- gaseous InI3⁻, doublet, anion of: indium triiodide: ωB97X-D3(BJ) distance from central In to ligand I 2.746 Å, iodine–indium–iodine angle 108 °